According to r²SCAN+rVV10, the reaction Ge2H6 → GeH3* + GeH3* on Ge(100)-p(2×2) (bare surface, buckled dimers) (in-plane cell area 1.28 nm²) (remark: other bonds change too) has a length of the new Ge-Ge bond in the product (shorter of two) of 2.42 Å and a length of the new Ge-Ge bond in the product (longer of two) of 2.70 Å. At the r²SCAN+rVV10 level, the reaction GeH4(g) + Cl* → GeH3* + HCl(g) (exchange with a surface group; the two bonds swap partners) at a surface Ge atom next to Ge on Cl-covered Si(001)-2×1 (2.36 nm² cell) shows a Ge-Ge bond length of the newly formed bond in the product of 2.43 angstrom.